Calculated properties

Task: estimate the GGA-PBE result for tetragonal Hf$_3$O$_8$Ti (space group P-4m2).
Answer: theoretical band-gap energy 2.37 eV

Q: What does GGA-PBEsol give for a 2D form of BiSSbTe$_2$ (both in-plane lattice constants changed by +4.5%)?
A: The strain-induced change in total energy is 29.52 meV/atom and the average in-plane stress σ$_{2D}$ (+ tensile, − compressive) is 3.222 N/m.

Task: estimate the LDA result for monoclinic HfSeTe (space group P2/m) (uniaxially strained by +2.4% along [100]).
Answer: theoretical band-gap energy 0.00 eV

Task: estimate the AM05 result for tetragonal Al$_2$Ca (space group I4/mmm).
Answer: minimum optical phonon frequency ω$_{min}$ at the Γ point (imaginary modes negative) 178.5 cm⁻¹